Calculated properties

subsurface interstitial O under the Mo/Si-terminated tetragonal MoSi2(110) surface, the most weakly bound atom of an adsorbed layer of 5.6 O atoms/nm² (3 per cell), with the others left on the surface, most stable site up to 2.15 Å deep by r²SCAN+rVV10 on rescaled rev-vdW-DF2 geometries (remark: the same calculation in rev-vdW-DF2 missed its lab check on pure metals; metastable, as a structure with another adatom moved lies lower) → energy relative to the O adatom 1.83 eV